First-principles data

[transition-state theory with Eckart tunneling on ωB97M-V//ωB97X-D3(BJ)] gas-phase ligand exchange Ru(C2H5)Cp(CO)2 + Al(CH3)3 → Ru(CH3)Cp(CO)2 + Al(C2H5)(CH3)2 (remark: not checked against measurements; a lower saddle may exist): log10 of the fraction of collisions leading to reaction at 100 °C (high-pressure limit) = -26.1, log10 of the fraction of collisions leading to reaction at 200 °C (high-pressure limit) = -22.0, log10 of the fraction of collisions leading to reaction at 300 °C (high-pressure limit) = -19.3, log10 of the fraction of collisions leading to reaction at 400 °C (high-pressure limit) = -17.4